Computed values

GGA-PBEsol predicts that Fe2MnNi6Pd3 (Pmm2) has a heat of formation of -0.08 eV atom⁻¹. LAK predicts that N3RuZr2 (P-3m1) (remark: doubtful: it includes the strain energy of another functional's geometry) has a heat of formation of -1.15 eV atom⁻¹. GGA-PBE gives CoGa3Pt2Tb3 (P-62m) a heat of formation of -0.89 eV atom⁻¹. GGA-PBE gives AlO3Sc (C2/m) (remark: doubtful: it includes the strain energy of another functional's geometry) a heat of formation of -3.26 eV atom⁻¹. PET-OMat-S (machine-learned potential) gives C15 CaNi2 a heat of formation of -0.19 eV atom⁻¹. LDA gives ordered Ge0.25Si0.75 (P3m1) (remark: doubtful: it includes the strain energy of another functional's geometry) a heat of formation of 0.03 eV atom⁻¹. GGA-PBE predicts that AlN (F-43m) has a heat of formation of -1.39 eV atom⁻¹. When AlN (hexagonal, P63mc) is measured, the formation enthalpy is -318 kJ/mol (298 K). r²SCAN predicts that HgSeSnTe (P4/mmm) (remark: doubtful: it includes the strain energy of another functional's geometry) has a heat of formation of -0.22 eV atom⁻¹. SevenNet-0 (machine-learned potential) gives GeSb2Se2Te2 (I-4m2) a heat of formation of -0.11 eV atom⁻¹. GGA-PBEsol predicts that GeO6Zr2 (I4/mmm) has a heat of formation of -2.63 eV atom⁻¹. GGA-PBE gives AlGaInP3 (P3m1) a heat of formation of -0.40 eV atom⁻¹. WC gives NNbSiV (R3m) (remark: doubtful: it includes the strain energy of another functional's geometry) a heat of formation of -0.86 eV atom⁻¹. PBE+D3 gives HAsO3 (R-3) a heat of formation of -0.69 eV atom⁻¹. r²SCAN gives Ge6Si5Sn (Pm) a heat of formation of 0.05 eV atom⁻¹. WC gives ordered W0.5Mo0.5N (Pmm2) (remark: doubtful: it includes the strain energy of another functional's geometry) a heat of formation of -0.39 eV atom⁻¹. PET-MAD-S 1.6+D3(BJ) (machine-learned potential) gives InAlN2 (I-42d) a heat of formation of -0.90 eV atom⁻¹. GGA-PBEsol predicts that BiF4Rb (R-3m) has a heat of formation of -2.56 eV atom⁻¹. GGA-PBE gives ordered Ge0.75Si0.25O2 (Cmmm) (remark: doubtful: it includes the strain energy of another functional's geometry) a heat of formation of -1.81 eV atom⁻¹. GGA-PBE predicts that Co15Ga2Pr2 (R-3m) has a heat of formation of -0.06 eV atom⁻¹. PET-OMat-S (machine-learned potential) gives ordered W0.75Mo0.25Te2 (P-6m2) (remark: doubtful: it includes the strain energy of another functional's geometry) a heat of formation of -0.12 eV atom⁻¹. SevenNet-l3i5 (machine-learned potential) gives V6FeAu (Pm-3) a heat of formation of -0.08 eV atom⁻¹. GGA-PBE gives C5Ge5Si6 (Cm) (remark: doubtful: it includes the strain energy of another functional's geometry) a heat of formation of 0.50 eV atom⁻¹. GGA-PBE predicts that Ge2SSe (R-3m) has a heat of formation of -0.21 eV atom⁻¹. GGA-PBEsol predicts that Ba3GeTe4 (Pm-3m) has a heat of formation of -1.17 eV atom⁻¹. LDA gives Si4TaV (C222) a heat of formation of -0.55 eV atom⁻¹. r²SCAN gives ordered AlSb0.75P0.25 (P-43m) a heat of formation of -0.33 eV atom⁻¹. GGA-PBEsol gives As3Sn5 (R3m) (remark: doubtful: it includes the strain energy of another functional's geometry) a heat of formation of -0.03 eV atom⁻¹. MACE-MPA-0 (machine-learned potential) gives TaTiVZr (Pmm2) a heat of formation of 0.15 eV atom⁻¹. r²SCAN predicts that ZB AsGa has a heat of formation of -0.46 eV atom⁻¹. In the lab, it shows a formation enthalpy of -17 kcal/mol (298 K). GGA-PBE gives SnTe4Zn3 (P4/mmm) a heat of formation of -0.17 eV atom⁻¹. SCAN gives CNb (F-43m) (remark: doubtful: it includes the strain energy of another functional's geometry) a heat of formation of -0.12 eV atom⁻¹. When CNb (Fm-3m) is measured, the formation enthalpy is -134.9 kJ/mol, or -0.6991 eV/atom (298 K). r²SCAN predicts that LaNaO6Zr2 (Cmmm) has a heat of formation of -3.42 eV atom⁻¹.